Simulation summary

compound & space group & case & theory & remark & result \\
\hline
gas-phase oxidative addition Rh(C2H4)Cp + NH3 → RhH(C2H4)(NH2)Cp & - & - & ωB97X-D3(BJ) & - & Hirshfeld stockholder charge of the first reactant's rhodium atom 0.31 e; second reactant's reacting N–H bond length 1.01 Å; Mayer bond order (MBO) of the reactive N–H bond in the second reactant 1.00; Hirshfeld charge of the nitrogen atom in the second reactant -0.33 e \\
amorphous mixed oxide of indium, gallium and zinc in the atomic proportions 1:3:6 & - & O atom (bonded to 1 Ga and 3 Zn; 3.01 Å from the defect) at interstitial H (charge -1; as H on metal; nearest metals Zn at 1.6 Å, Zn at 1.7 Å, Ga at 2.3 Å, Zn at 2.8 Å and In at 3.1 Å) & LAK on r2SCAN geometries & such values missed their lab check; a learned potential made the glass; usually not the lowest form at this charge & ¹⁷O QCC (C_Q) 2.35 MHz \\
bare Cu(111) & - & reaction RuO4 → RuO3* + O* at a full inhibitor layer of acetylacetone (enol) (bound by Hacac → C5H7O2* + ½ H2; 2.7 per nm²), 1.48 nm² cell & r2SCAN+rVV10 & not checked against measurements; the inhibitors move aside, over an unknown barrier & ΔE‡ relative to the separated reactants -3.45 eV; energy barrier with respect to the adsorbed state 0.60 eV; ΔE$_{TS}$ = E$_{TS}$(with inhibitor) − E$_{TS}$(without inhibitor), best site on each surface -0.64 eV; reaction energy from the separated reactants to the adsorbed products -3.60 eV \\
F on O's site in amorphous In-Ga-Zn oxide (In:Ga:Zn = 10:1:1) & - & charge -1, as a fluoride ion, with two electrons trapped near it, with F bonded to In at 2.15 Å, In at 2.25 Å & r²SCAN & a learned potential made the glass; in a larger cell the conduction band may take its electrons & highest harmonic LVM wavenumber of the defect in a rigid host 373 cm-1; q$_{Bader}$ of that F -0.80 e \\
zincblende aluminum phosphide & - & substitutional Si on the Al site (SiAl), [defect] = 1×10²⁰ cm⁻³, q = +1, ignoring scattering from mobile carriers & PBEsol (partly with r2SCAN force constants) + T-matrix and Boltzmann transport & the same calculation in r2SCAN missed its lab check on dopants that give free carriers; the defect's scattering is probably a little low & lattice thermal conductivity at 300 K with defect scattering from force-constant changes only 72.3 W/m-K \\
wurtzite gallium nitride & P6$_3$mc, hexagonal & substitutional Hf on the Ga site (HfGa), charge state +1, free-carrier scattering neglected, defect concentration 1 × 10²⁰ cm⁻³, directionally averaged & HSE06 (partly with r2SCAN force constants) + T-matrix and Boltzmann transport & the same calculation in r2SCAN missed its lab check on dopants that give free carriers; the defect's scattering is probably a little low; from a small supercell, whose images affect the defect strongly & k$_L$ (T = 300 K, boundary scattering length 20 nm) 16.9 W/m-K; k$_L$ (T = 300 K, boundary scattering length 100 nm) 36.3 W/m-K; k$_L$ (T = 300 K, boundary scattering length 1000 nm) 62.7 W/m-K \\
surface reaction Sc(CH$_3$)I$_2$* + H* ⟶ ScI$_2$* + CH$_4$* on the Al/Sc-terminated Al$_3$Sc(111) slab & - & - & optB88-vdW//rev-vdW-DF2 & the same calculation in rev-vdW-DF2 missed its lab check; the saddle is only one stage's, and another may be higher; DFT didn't follow the whole path & E$_{act}$ vs. separately adsorbed reactants 0.88 eV \\
gas-phase reaction As(SiMe3)3 → As(SiMe3)2 + SiMe3 & - & - & PBE0-D3(BJ) & - & reactant As-Si distance to the leaving group 2.355 Å; total Wiberg-Mayer bond index to the leaving ligand 0.94; relaxed stretching force constant of the bond being broken 160 N/m; atoms-in-molecules (AIM) charge on the leaving ligand in the reactant 0.50 e; electronic dissociation energy to frozen fragments 310 kJ mol⁻¹ \\